Calculated properties

HSE06 hybrid DFT gives Se2 Te1 Zn3 (space group Imm2, no. 44) an enthalpy of formation of -0.77 eV per atom. r2SCAN meta-GGA gives the (110) surface of InAl7As8 (space group F-43m) a surface energy of 0.81 J/m2.